Simulation summary

r²SCAN+D3(BJ) run on Mg3S2Se (Cc, no. 9), neutral Se-on-S antisite defect (Se_S) (site 2 of 2), 72 atoms per supercell, pure elements as reference (remark: doubtful: it includes the strain energy of another functional's geometry) finished: formation energy E_f = 0.49 eV
optPBE-vdW run on TiPt4Pd3Si8 (Pm, no. 6), neutral Si vacancy (V_Si) (site 2 of 8), 32 atoms per supercell, pure elements as reference (remark: doubtful: it includes the strain energy of another functional's geometry) finished: formation energy E_f = 0.60 eV
r²SCAN+rVV10 run on Co3NiCu4 (Amm2, no. 38), neutral Cu vacancy (V_Cu) (next to 4 Co, 6 Cu and 2 Ni), 32 atoms per supercell, pure elements as reference (remark: doubtful: it includes the strain energy of another functional's geometry) finished: formation energy E_f = 1.46 eV
DFT (r2SCAN) run on Y3Sc3In2N8 (P2/m, no. 10), neutral N vacancy (V_N) (next to 1 In, 2 Sc and 3 Y), 32 atoms per supercell, pure elements as reference finished: formation energy E_f = 3.58 eV
r²SCAN+D3(BJ) run on SrCa2TeO6 (R-3, no. 148), neutral Sr-on-Ca antisite defect (Sr_Ca), 40 atoms per supercell, pure elements as reference finished: formation energy E_f = 0.02 eV
MS-B86bl run on Ir7Pt (Fm-3m, no. 225), neutral Ir-on-Pt antisite defect (Ir_Pt), 32-site supercell, μ_Ir at the Ir-rich limit (remark: doubtful: it includes the strain energy of another functional's geometry) finished: formation energy E_f = -0.09 eV
PET-OMat-S (machine-learned potential) run on dicalcium plumbide (Pnma, no. 62), neutral interstitial Cu atom (Cu_i), 24-site supercell, μ_Pb at the Pb-rich limit finished: formation energy E_f = 0.93 eV
SG4 run on GaAl3As2Sb2 (R3m, no. 160), neutral Sb-on-As antisite defect (Sb_As) (next to 4 Al), 32 atoms per supercell, pure elements as reference finished: formation energy E_f = 0.59 eV
DFT (r2SCAN) run on Sc4GeCBi (P21/m, no. 11), neutral Ge interstitial (Ge_i), 28 atoms per supercell, pure elements as reference finished: formation energy E_f = 0.71 eV
SevenNet-0 (machine-learned potential) run on Mg2CdZn2Se5 (P1, no. 1), neutral Mg vacancy (V_Mg) (site 2 of 2), 30 atoms per supercell, pure elements as reference finished: formation energy E_f = 4.37 eV
r²SCAN-L run on LiSr3Ru2O9 (P-3), neutral H interstitial, 45-atom cell, from the pure elements (remark: doubtful: it includes the strain energy of another functional's geometry) finished: formation energy E_f = -0.64 eV
DFT (LDA) run on Sc5AlN6 (Pmmm, no. 47), neutral Sc vacancy (V_Sc) (site 3 of 3), 48 atoms per supercell, pure elements as reference (remark: doubtful: it includes the strain energy of another functional's geometry) finished: formation energy E_f = 9.91 eV
hybrid DFT (HSE06) run on Y4ScP5 (I4/m, no. 87), neutral P vacancy (V_P) (next to 2 Sc and 4 Y), 30 atoms per supercell, pure elements as reference (remark: doubtful: it includes the strain energy of another functional's geometry) finished: formation energy E_f = 3.12 eV
hybrid DFT (HSE06) run on Ta4CuGa (I422, no. 97), neutral Ta vacancy (V_Ta), 24 atoms per supercell, pure elements as reference (remark: doubtful: it includes the strain energy of another functional's geometry) finished: formation energy E_f = 3.93 eV
HSE06+D3(BJ) run on silicon monophosphide (P-3m1, no. 164), neutral Si interstitial (Si_i), 36-site supercell, μ_P at the P-rich limit (remark: doubtful: it includes the strain energy of another functional's geometry) finished: formation energy E_f = 3.25 eV
AM05 run on Pb4SnS3Se2 (Imm2), neutral Pb-on-Se antisite (next to 6 Pb), 30-atom cell, from the pure elements (remark: doubtful: it includes the strain energy of another functional's geometry) finished: formation energy E_f = 2.90 eV
DFT (r2SCAN) run on Na2SrSnCl6 (R3, no. 146), neutral Na vacancy (V_Na) (site 1 of 2), 30 atoms per supercell, pure elements as reference finished: formation energy E_f = 3.70 eV
PET-OMat-S (machine-learned potential) run on Fe5Al2 (R-3m), neutral C interstitial, 28-atom cell, Fe-rich finished: formation energy E_f = 1.08 eV
optB88-vdW run on Cd4Sn5GeO16 (P-1, no. 2), neutral Cd vacancy (V_Cd) (site 2 of 2), 26 atoms per supercell, pure elements as reference (remark: doubtful: it includes the strain energy of another functional's geometry) finished: formation energy E_f = 5.33 eV
DFT (LDA) run on HgZn2S2Se (R3m), neutral S interstitial, 24-atom cell, from the pure elements (remark: doubtful: it includes the strain energy of another functional's geometry) finished: formation energy E_f = 2.21 eV
SevenNet-l3i5 (machine-learned potential) run on CrMn2Al (P4/mmm), neutral Cr vacancy, 32-atom cell, from the pure elements finished: formation energy E_f = 2.09 eV
DFT (r2SCAN) run on CaLaCuSe2Te (Cmcm, no. 63), neutral Ca vacancy (V_Ca), 36 atoms per supercell, pure elements as reference finished: formation energy E_f = 5.07 eV
hybrid DFT (HSE06) run on Pd3Sn2S2 (I213, no. 199), neutral Sn vacancy (V_Sn), 28 atoms per supercell, pure elements as reference (remark: doubtful: it includes the strain energy of another functional's geometry) finished: formation energy E_f = 1.21 eV
DFT (r2SCAN) run on Ca2MgPt4Si3 (P-4m2, no. 115), neutral Si-on-Pt antisite defect (Si_Pt) (site 2 of 3), 30 atoms per supercell, pure elements as reference finished: formation energy E_f = 1.78 eV
r²SCAN+D3(BJ)-ATM run on CdZn5SSe5 (Cm), neutral Zn vacancy (site 2 of 5), 36-atom cell, from the pure elements finished: formation energy E_f = 3.80 eV
DFT (PBEsol) run on Sr3Au4Cu2 (C2/m, no. 12), neutral interstitial O atom (O_i), 27 atoms per supercell, pure elements as reference finished: formation energy E_f = -2.77 eV
DFT (r2SCAN) run on In6Ga2P3As5 (P1, no. 1), neutral Ga-on-P antisite defect (Ga_P) (next to 2 Ga and 2 In), 32 atoms per supercell, pure elements as reference finished: formation energy E_f = 2.07 eV
hybrid DFT (HSE06) run on La2Rh4AlGe3 (P-4m2, no. 115), neutral Rh vacancy (V_Rh) (site 3 of 3), 30 atoms per supercell, pure elements as reference (remark: doubtful: it includes the strain energy of another functional's geometry) finished: formation energy E_f = 1.95 eV
DFT (PBEsol) run on PtAu2Cu3 (C2/m), neutral Cu-on-Pt antisite, 36-atom cell, from the pure elements finished: formation energy E_f = 0.35 eV
OFR2 run on Ti2Sn2SSe7 (P3m1, no. 156), neutral Se vacancy (V_Se) (site 3 of 7), 36 atoms per supercell, pure elements as reference (remark: doubtful: it includes the strain energy of another functional's geometry) finished: formation energy E_f = 1.32 eV
DFT (PBEsol) run on cobalt phosphosulphide (Pmn21, no. 31), neutral S-on-P antisite defect (S_P), 24 atoms per supercell, pure elements as reference (remark: doubtful) finished: formation energy E_f = 0.69 eV
DFT (r2SCAN) run on BaZnAl3 (I4mm), neutral Al interstitial, 45-atom cell, from the pure elements finished: formation energy E_f = 1.42 eV